r2SCAN meta-GGA run on a Si dangling bond (backed by two O and one Si) near the interface of SiO2 on Si(111), 1.4 Å into the amorphous SiO2 from interface 1, total charge 0, reaction: Si• + NH3 → Si-NH2 + H (remark: one path at one site in one model; the released atom ends up bonded, not free; an end point may not be fully relaxed; not checked against measurements) finished: energy change from the isolated neutral dangling bond and gaseous NH3 to the initial state = 0.00 eV